Calculated properties

Al/Sc-terminated L12 Al3Sc(100) with a flat, clean surface, primitive surface cell
functional: r²SCAN
remark: not checked against measurements
fraction of electrons reflected into another band: 0.01

Si-terminated fluorite NiSi2(111) with an ordered adlayer of one H atom per primitive surface cell, (Ni) subsurface layer 0.78 Å below the top layer as cut, p(1×1) cell
functional: r²SCAN
remark: not checked against measurements; the layer's order was imposed; the layer has no moiré or disorder to scatter from
fraction of electrons reflected into another band: 0.23

CsCl-type RhAl(110) with an ordered adlayer of one H atom per primitive surface cell, (1×1) slab
functional: r²SCAN
remark: not checked against measurements; the layer's order was imposed; the layer has no moiré or disorder to scatter from
fraction of electrons reflected into another band: 0.02

Al-terminated CsCl-type NiAl(100) with an ordered adlayer of one H atom per primitive surface cell, (1×1) slab
functional: r²SCAN
remark: not checked against measurements; the layer's order was imposed; the layer has no moiré or disorder to scatter from
fraction of electrons reflected into another band: 0.00